Simulation summary

| Formula | Space group | System | Method | Remark | Result |
|---|---|---|---|---|---|
| CsNaOsO4 | I-4 | on the lattice of RbNaOsO4 | MACE-MPA-0 (machine-learned potential) | without LO-TO splitting | highest optical phonon frequency at Γ 860 1/cm |
| KZnP | P6̄m2 | - | RPA@r2SCAN | - | heat of formation -0.6 eV atom⁻¹ |